Calculated properties

With DFT-PBE, we obtain for the (11-20) surface of Ni2SbTe2 in P63/mmc (3.9 Å film) a work function φ of 4.3 eV.

With PBE+D3(BJ), we obtain for an ultrathin sheet of ReMo3S5Te3 in Cm, #8 (layer count 1) a mean NN distance of 2.468 Å, a geometric thickness (center to center of the outermost atoms) of 3.667 Å, a cell parameter a of 3.252 Å and a b-axis lattice constant of 11.29 Å.

With DFT-PBEsol, we obtain for the (11-20) surface of Ba2Ag2CS in P-6m2 (6.4 Å film) a density of states N(E) averaged over approximately E_F ± 0.2 eV of 0.597 states/eV per atom.

Calculations on the (1 1 0) surface of intermetallic Ta3Ti in Fm-3m, #225 (4.7 Å thick layer) with optB88-vdW yield a density of states N(E) averaged over approximately E_F ± 0.2 eV of 1.284 states/eV per atom.

With DFT-PBEsol, we obtain for the (1 0 0) surface of rutile GeO2 (6.6 Å thick layer) a surface energy per unit area of 1.0 J m-2.

With DFT-PBEsol, we obtain for the (0001) surface of intermetallic Zr2Ta3 in R-3m, #166 (14.6 Å thick layer) a computed energy band gap of 0.0 eV.

With WC, we obtain for the (1 1 1) surface of fcc Rh (8.9 Å thick layer) (remark: doubtful: it includes the strain energy of another functional's geometry) a surface energy per unit area of 2.4 J m-2.

With DFT-r2SCAN, we obtain for the (10-10) surface of intermetallic ThRhAl in P-62m, #189 (6.1 Å thick layer) a density of states N(E) averaged over approximately E_F ± 0.2 eV of 0.599 states/eV per atom.

Calculations on α-AlF3 in R-3c with HSE06@PBE yield a computed maximum bandgap in the neighbourhood of the Fermi energy of 9.923 eV and a computed energy gap between occupied and unoccupied states of 9.923 eV. Measurements on it find a band gap of 11.0 eV (approximate value).

Calculations on the (0 0 1) surface of Pb3S2Se in Immm, #71 (12.7 Å thick layer) with DFT (LDA) yield an ionization potential (IP) of 4.5 eV.

With DFT-PBE, we obtain for the (010) surface of Nb2AsP in Imm2 (5.1 Å film) a density of states N(E) averaged over approximately E_F ± 0.2 eV of 0.934 states/eV per atom.

Calculations on a sheet of Sn2S3Se in Pmc21 (2 layers) with HSE03 yield a computed energy band gap of 1.4 eV.

With MACE-MPA-0 (machine-learned potential), we obtain for manganese zinc telluride (MnZnTe2) in P-3m1, #164 (remark: without LO-TO splitting) a top zone-centre optical mode of 143 1/cm.

With PBE+D3, we obtain for the (0 1 0) surface of intermetallic AgInSn in Amm2, #38 (8.7 Å thick layer) a work function φ of 4.1 eV.

With DFT-r2SCAN, we obtain for the (1 0 0) surface of intermetallic ZrGa3 in I4/mmm, #139 (7.8 Å thick layer) a work function φ of 4.3 eV.

With CHGNet 0.3.0 (machine-learned potential), we obtain for the (100) surface of anatase HfO2 in I41/amd (4.0 Å film) a surface energy per unit area of 0.8 J m-2.

With DFT (LDA), we obtain for P-site Te (Te(P)) in sodium aluminum phosphide (Na3AlP2) in Ibam, #72 (x_Te = 6.25%) (remark: doubtful) a net magnetic moment of the simulation cell (spin only) of 0.348 μB and a largest local magnetic moment (spin contribution) of 0.027 μB.

Calculations on an ultrathin sheet of ordered GeS0.5Se0.5 with DFT-HSE06 yield an ionization potential (IP) of 4.6 eV.

Calculations on the (0 0 1) surface of molybdenum silicide (MoSi) in P213, #198 (4.9 Å thick layer) with DFT-PBE yield a computed energy band gap of 0.0 eV.

With DFT-PBE, we obtain for the (11-20) surface of gallium aluminum oxide (GaAlO3) in R3c, #161 (4.9 Å thick layer) an electron affinity of 4.8 eV.

With DFT (LDA), we obtain for Zr2Hf2Ba4S11O in I4/mmm, #139 (remark: doubtful) a hole eff. mass (directional harmonic avg.) of 0.581 mₑ.

Calculations on an ultrathin sheet of Ga3InTe2SeS with DFT-HSE06 yield a computed energy band gap of 2.0 eV.

Calculations on a neutral As vacancy (V(As)) in Al2GaPAs2 in Imm2, #44 (30-atom supercell, referenced to the pure elements) with PBE+D3(BJ) (remark: doubtful: it includes the strain energy of another functional's geometry) yield a defect formation energy of 4.0 eV.

With HSE03, we obtain for the (11-20) surface of Al5P3As2 in R3m (5.9 Å film) a computed lowest direct bandgap of 0.819 eV.

Calculations on intermetallic LiAuSn2 in P-3m1, #164 with PET-OMat-S (machine-learned potential) yield a formation energy per atom of -0.3 eV per atom.

Calculations on the (1 1 0) surface of magnesium tantalum nitride (MgTaN2) in P4/mmm, #123 (8.7 Å thick layer) with DFT-PBEsol yield a surface energy per unit area of 1.4 J m-2.

With DFT-PBE, we obtain for the (100) surface of Pd2Ni3 in C2/m (11.2 Å film) a net magnetization of 0.6 μ_B/atom.

With PBE0@PBE, we obtain for the (11-20) surface of AlGaN2 in P3m1 (4.7 Å film) an electron affinity of 3.1 eV.

Calculations on a neutral Zn vacancy (site 2 of 2) in 4H-ZnS in P63mc (32-atom cell) with B3LYP (remark: doubtful: the moment doesn't fit the electron count, so bands are partly filled on this k-mesh) yield a computed maximum bandgap in the neighbourhood of the Fermi energy of 2.502 eV, a computed energy gap between occupied and unoccupied states of 0.000 eV, a net magnetic moment of the simulation cell (spin only) of 1 μB and a largest local magnetic moment (spin contribution) of 0.246 μB. Measurements on undoped ZnS (4H, P63mc) find a band gap of 3.85 eV.

Calculations on HfTiV2Zn12 in I4/mmm with PET-MAD-S 1.6 (machine-learned potential) yield a formation energy per atom of -0.2 eV per atom.

With DFT-PBEsol, we obtain for scandium indium oxide (ScInO3) in R32, #155 an average volume per atom of 12 A^3/atom.

With DFT-PBE, we obtain for a neutral La vacancy (V(La)) in Ni2LaB2C in I4/mmm, #139 (30-atom simulation cell) a density of states N(E) averaged over approximately E_F ± 0.4 eV of 0.318 states/eV per atom.